Computed values

Ni self-interstitial diffusion along the Σ5(210)[001] symmetric tilt grain boundary of CsCl-type NiAl | r2SCAN meta-GGA (remark: not checked against measurements) | E_segr vs the same defect in bulk NiAl (<0 = bound): -3.01 eV